{"compound": "MgF2(110) facet", "system": "reaction Mg* + 2 F* + H(Me2amd)(g) → Mg vacancy + MgF(Me2amd)(g) + HF(g) (Me2amd = N,N'-dimethylacetamidinate) at a top Mg atom (originally bonded to 5 F), surface unit cell of 1.58 nm²", "method": "r2SCAN+rVV10", "remark": "this method missed its lab check on which materials etch", "overall reaction energy per removed atom [eV]": 6.13}
{"compound": "fluorinated rutile SnO2(110), with 9.3 F per nm²", "system": "reaction Sn* + 4 F* + 4 Ga(NMe2)3(g) → Sn vacancy + Sn(NMe2)4(g) + 4 GaF(NMe2)2(g) at a top Sn atom (originally bonded to 5 O and 1 F), 1.29 nm² cell", "method": "rev-vdW-DF2//r2SCAN+rVV10", "remark": "r2SCAN+rVV10 missed its lab check on which materials etch; sensitive to the slab's thickness", "overall reaction energy per removed atom [eV]": 4.05}
{"compound": "fluorinated α-Al2O3(0001), with 10.2 F per nm²", "system": "reaction Al* + 3 F* + CH3CN(g) → Al vacancy + AlF3(CH3CN)(g) at a top Al atom (originally bonded to 3 F and 3 O), in a rebuilt form of the surface, 1.37 nm² cell", "method": "rev-vdW-DF2//r2SCAN+rVV10", "remark": "not checked against measurements; the surface has many rebuilt forms, and lower ones may exist", "overall reaction energy per removed atom [eV]": 2.73}
{"compound": "α-AlF3(01-12) at its fivefold site", "system": "reaction Al* + 3 F* + 2 PEt3(g) → Al vacancy + AlF3(PEt3)2(g) at a top Al atom (originally bonded to 5 F), 1.92 nm² cell", "method": "r2SCAN+rVV10", "remark": "not checked against measurements", "overall reaction energy per removed atom [eV]": 3.22}
{"compound": "CuCl (bulk)", "space_group": "F-43m", "system": "etch reaction CuCl(s) + C2H6(g) → Cu(C2H5)(g) + HCl(g)", "method": "HSE06-D3(BJ)//r2SCAN+rVV10", "remark": "only r2SCAN+rVV10 has a lab check's verdict", "overall reaction energy per removed atom [eV]": 4.14}
{"compound": "CoO (bulk)", "space_group": "Fm-3m", "system": "etch reaction CoO(s) + 2 HCl(g) + 2 PMe3(g) → CoCl2(PMe3)2(g) + H2O(g)", "method": "r2SCAN+rVV10", "remark": "another spin state is close in energy", "overall reaction energy per removed atom [eV]": -2.28}
{"compound": "MnCl2(10-14) facet", "system": "reaction Mn* + 2 Cl* + iPrOH(g) → Mn vacancy + MnCl(OiPr)(g) + HCl(g) at a top Mn atom (originally bonded to 5 Cl), surface unit cell of 1.58 nm²", "method": "ωB97M-V//r2SCAN+rVV10", "remark": "r2SCAN+rVV10 missed its lab check on which materials etch", "overall reaction energy per removed atom [eV]": 3.96}
{"compound": "fivefold site of ScF3(100)", "system": "reaction Sc* + 3 F* + 2 Htfac(g) → Sc vacancy + ScF(tfac)2(g) + 2 HF(g) (tfac = trifluoroacetylacetonate) at a top Sc atom (originally bonded to 5 F), surface unit cell of 1.62 nm²", "method": "ωB97M-V//r2SCAN+rVV10", "remark": "r2SCAN+rVV10 missed its lab check on which materials etch; includes a rearrangement of the surface; the vacancy's form may be peculiar to r2SCAN+rVV10", "overall reaction energy per removed atom [eV]": 4.11}
{"compound": "CaF2 (bulk)", "space_group": "Fm-3m", "system": "etch reaction CaF2(s) + 2 C2H6(g) → Ca(C2H5)2(g) + 2 HF(g)", "method": "HSE06-D3(BJ)//r2SCAN+rVV10", "remark": "only r2SCAN+rVV10 has a lab check's verdict", "overall reaction energy per removed atom [eV]": 10.20}
{"compound": "sixfold-coordinated site on GaF3(01-12)", "system": "reaction Ga* + 3 F* + H(Me2amd)(g) → Ga vacancy + GaF2(Me2amd)(g) + HF(g) (Me2amd = N,N'-dimethylacetamidinate) at a top Ga atom (originally bonded to 6 F), surface unit cell of 2.01 nm²", "method": "rev-vdW-DF2//r2SCAN+rVV10", "remark": "r2SCAN+rVV10 missed its lab check on which materials etch", "overall reaction energy per removed atom [eV]": 2.95}
{"compound": "F-covered monoclinic HfO2(-111), 18.3 F atoms/nm²", "system": "reaction Hf* + 4 F* + Hdmae(g) → Hf vacancy + HfF3(dmae)(g) + HF(g) (dmae = 2-dimethylaminoethoxide) at a top Hf atom (originally bonded to 6 F; already out on the surface, 6.3 Å from its lattice site), 1.31 nm² supercell with the surface rebuilt", "method": "r2SCAN+rVV10", "remark": "this method missed its lab check on which materials etch; the surface has many rebuilt forms, and lower ones may exist; the surface is metastable, as it has a lower form", "overall reaction energy per removed atom [eV]": 2.24}
{"compound": "β-phase ZrF4(-111)", "system": "reaction Zr* + 4 F* + 3 H2(g) → Zr vacancy + ZrH3F(g) + 3 HF(g) at a top Zr atom (originally bonded to 6 F), surface unit cell of 1.80 nm²", "method": "RPBE//r2SCAN+rVV10", "remark": "r2SCAN+rVV10 missed its lab check on which materials etch", "overall reaction energy per removed atom [eV]": 7.21}
{"compound": "ZnF2 (bulk)", "space_group": "P42/mnm", "system": "etch reaction ZnF2(s) + 2 CH3COOH(g) → Zn(CH3COO)2(g) + 2 HF(g)", "method": "HSE06-D3(BJ)//r2SCAN+rVV10", "remark": "only r2SCAN+rVV10 has a lab check's verdict", "overall reaction energy per removed atom [eV]": 2.02}
{"compound": "SnF4(001) facet", "system": "reaction Sn* + 4 F* + Hacnac(g) → Sn vacancy + SnF3(acnac)(g) + HF(g) (acnac = 4-iminopent-2-en-2-olate) at a top Sn atom (originally bonded to 6 F), surface unit cell of 1.65 nm²", "method": "ωB97M-V//r2SCAN+rVV10", "remark": "r2SCAN+rVV10 missed its lab check on which materials etch", "overall reaction energy per removed atom [eV]": 3.59}
{"compound": "(100) face of ZnCl2 in the δ phase", "system": "reaction Zn* + 2 Cl* + 2 H(Me2amd)(g) → Zn vacancy + Zn(Me2amd)2(g) + 2 HCl(g) (Me2amd = N,N'-dimethylacetamidinate) at a top Zn atom (originally bonded to 4 Cl), surface unit cell of 1.82 nm²", "method": "rev-vdW-DF2//r2SCAN+rVV10", "remark": "r2SCAN+rVV10 missed its lab check on which materials etch", "overall reaction energy per removed atom [eV]": 3.49}
{"compound": "adsorbate-free Y2O3(111) (bixbyite)", "system": "reaction Y* + 3 HCl(g) + THF(g) → Y vacancy holding 3 H + YCl3(THF)(g) at a top Y atom (originally bonded to 5 O), surface unit cell of 1.94 nm²", "method": "rev-vdW-DF2//r2SCAN+rVV10", "remark": "not checked against measurements", "overall reaction energy per removed atom [eV]": -1.58}
{"compound": "CdF2 (bulk)", "space_group": "Fm-3m", "system": "etch reaction CdF2(s) + CH3OH(g) → CdF(OCH3)(g) + HF(g)", "method": "rev-vdW-DF2//r2SCAN+rVV10", "remark": "only r2SCAN+rVV10 has a lab check's verdict", "overall reaction energy per removed atom [eV]": 2.87}
{"compound": "β-phase ZrF4(100) with a single added ZrF4 unit", "system": "reaction Zr* + 4 F* + H2(g) → ZrHF3(g) + HF(g) at the added Zr atom (originally bonded to 6 F), surface unit cell of 1.54 nm²", "method": "r2SCAN+rVV10", "remark": "this method missed its lab check on which materials etch", "overall reaction energy per removed atom [eV]": 4.29}
{"compound": "LaCl3(10-10)", "system": "reaction La* + 3 Cl* + dmpe(g) → La vacancy + LaCl3(dmpe)(g) (dmpe = 1,2-bis(dimethylphosphino)ethane) at a top La atom (originally bonded to 8 Cl), 1.96 nm² cell", "method": "HSE06-D3(BJ)//r2SCAN+rVV10", "remark": "not checked against measurements", "overall reaction energy per removed atom [eV]": 3.00}
{"compound": "YF3 (bulk)", "space_group": "Pnma", "system": "etch reaction YF3(s) + 2 CO(g) → YF3(CO)2(g)", "method": "HSE06-D3(BJ)//r2SCAN+rVV10", "remark": "only r2SCAN+rVV10 has a lab check's verdict", "overall reaction energy per removed atom [eV]": 3.54}
{"compound": "chlorinated (-111) facet of m-HfO2 carrying 9.2 Cl per square nanometre", "system": "reaction Hf* + 4 Cl* + Hacnac(g) → Hf vacancy + HfCl3(acnac)(g) + HCl(g) (acnac = 4-iminopent-2-en-2-olate) at a top Hf atom (originally bonded to 4 O and 3 Cl), surface unit cell of 1.31 nm²", "method": "r2SCAN+rVV10", "remark": "this method missed its lab check on which materials etch; includes the strain of a crowded layer; may include a rearrangement of the surface", "overall reaction energy per removed atom [eV]": 1.06}
{"compound": "non-crystalline HfF4", "system": "reaction Hf* + 4 F* + 3 HNMe2(g) → Hf vacancy + HfF(NMe2)3(g) + 3 HF(g) at a top Hf atom (originally bonded to 6 F), surface unit cell of 1.39 nm²", "method": "r2SCAN+rVV10", "remark": "this method missed its lab check on which materials etch; one site of one small amorphous model", "overall reaction energy per removed atom [eV]": 6.44}
{"compound": "BaF2(111)", "system": "reaction Ba* + 2 F* + 2 pyridine(g) → Ba vacancy + BaF2(py)2(g) (py = pyridine) at a top Ba atom (originally bonded to 7 F), 1.48 nm² cell", "method": "rev-vdW-DF2//r2SCAN+rVV10", "remark": "not checked against measurements", "overall reaction energy per removed atom [eV]": 4.16}
{"compound": "InF3 (bulk)", "space_group": "R-3c", "system": "etch reaction InF3(s) + DME(g) → InF3(DME)(g) (DME = 1,2-dimethoxyethane)", "method": "RPBE//r2SCAN+rVV10", "remark": "only r2SCAN+rVV10 has a lab check's verdict", "overall reaction energy per removed atom [eV]": 1.07}